{"formula": "β-Ga2O3 (010) surface without adsorbates", "case": "N atom (bonded to 2 C and Hf, and to Ga of the surface; N-C 1.49 to 1.50 Å, N-Hf 2.22 Å, N-surface Ga 2.02 Å) of intact adsorbed Hf(NMe2)4, θ = 0.73 nm⁻²", "xc": "r2SCAN on r2SCAN+rVV10 geometries", "remark": "the surface is metastable, as it has a lower form; partly dissociated, with a bond stretched by over 18%; a bond of the surface opens", "atoms-in-molecules (AIM) charge on N in the ground state [e]": -1.26, "Q_Bader of N (final state, incl. core-hole charge) [e]": -1.19, "screening electrons gained by the adsorbate with the core hole (Bader count, which overstates charge transfer)": 0.28}
{"formula": "OH/H-terminated Si(100)-(2×1) (one of each per dimer, all OH on the same side of the dimer row)", "case": "N atom (in a molecule with no bond to the surface; bonded to C and N; accepting an H bond from O) of intact adsorbed 1,2,4-triazole, θ = 0.85 nm⁻²", "xc": "r2SCAN on r2SCAN+rVV10 geometries", "remark": "the surface is metastable, as it has a lower form", "atoms-in-molecules (AIM) charge on N in the ground state [e]": -0.77, "Q_Bader of N (final state, incl. core-hole charge) [e]": -0.77, "screening electrons gained by the adsorbate with the core hole (Bader count, which overstates charge transfer)": 0.11}
{"formula": "bare Ir(111)", "case": "N atom (bonded to H and 2 C, and to Ir of the surface) of intact adsorbed HNEt2, coverage 0.98 per nm²", "xc": "r2SCAN on r2SCAN+rVV10 geometries", "atoms-in-molecules (AIM) charge on N in the ground state [e]": -1.08, "Q_Bader of N (final state, incl. core-hole charge) [e]": -1.18, "screening electrons gained by the adsorbate with the core hole (Bader count, which overstates charge transfer)": 0.48}
{"formula": "bare Cu(100)", "case": "N atom (bonded to 2 C and Hf, and to Cu of the surface; one of 3 alike) of intact adsorbed HfCp(NMe2)3, coverage 0.99 per nm²", "xc": "r2SCAN on r2SCAN+rVV10 geometries", "atoms-in-molecules (AIM) charge on N in the ground state [e]": -1.25, "Q_Bader of N (final state, incl. core-hole charge) [e]": -1.20, "screening electrons gained by the adsorbate with the core hole (Bader count, which overstates charge transfer)": 0.60, "highest minus lowest initial-state N 1s core-level shift (CLS) among like atoms [eV]": 0.07}
{"formula": "(0001) face of beta-Si3N4 bearing 6.0 NH2 and 6.0 NH species per square nanometre", "case": "N atom (in C2H10N3Si; bonded to 2 C and Si) of the adsorbed product of the step N-SiH(NMe2)2* + N2H4 → N-SiH(NMe2)(NHNH2)* + HNMe2 (earlier: SiH(NMe2)3 binds at N-H and loses NMe2 as HNMe2), θ = 0.67 nm⁻²", "xc": "r2SCAN on r2SCAN+rVV10 geometries", "remark": "the product may have lower forms", "atoms-in-molecules (AIM) charge on N in the ground state [e]": -1.54, "Q_Bader of N (final state, incl. core-hole charge) [e]": -1.32, "screening electrons gained by the adsorbate with the core hole (Bader count, which overstates charge transfer)": 0.11}
{"formula": "GaN", "case": "nearest-neighbor Cd_Ga–Si_Ga pair, in the q = 0 charge state", "xc": "r2SCAN", "net atomic charge from Bader analysis for one N atom 1.2 Å from the center of the defect [e]": -1.86, "average partial charge from Bader analysis of 2 nitrogen atoms 2.4 Å away from the defect center [e]": -1.85, "average partial charge from Bader analysis of 2 nitrogen atoms 2.7 Å away from the defect center [e]": -1.59, "average partial charge from Bader analysis of 2 gallium atoms 2.7 Å away from the defect center [e]": 1.62, "net atomic charge from Bader analysis for one N atom 3.2 Å from the center of the defect [e]": -1.85, "net atomic charge from Bader analysis for one N atom 3.6 Å from the center of the defect [e]": -1.58}
{"formula": "hydroxylated monoclinic HfO2(001), with 7.6 bridging OH per nm²", "case": "N atom (in C9H17N2Zr; bonded to 2 C and Zr, and to Hf of the surface; one of 2 alike) of the adsorbed product of the step O-H* + ZrCp(NMe2)3 → O-Zr(C5H5)(NMe2)2* + HNMe2, coverage 0.95 per nm²", "xc": "r2SCAN on r2SCAN+rVV10 geometries", "remark": "the product may have lower forms", "atoms-in-molecules (AIM) charge on N in the ground state [e]": -1.23, "Q_Bader of N (final state, incl. core-hole charge) [e]": -1.19, "screening electrons gained by the adsorbate with the core hole (Bader count, which overstates charge transfer)": 0.22, "highest minus lowest initial-state N 1s core-level shift (CLS) among like atoms [eV]": 0.30}
{"formula": "AlN", "case": "nearest-neighbor Be_Al–Zr_Al pair, charge 0, atom: N with 1 Be at 1.84 Å, 2 Al at 1.87 Å and 1 Zr at 2.01 Å, 1.8 Å from the defect", "xc": "r2SCAN", "QTAIM atomic charge of N in the ground state [e]": -2.15, "N Bader charge variation ΔQ with respect to the perfect lattice [e]": 0.25}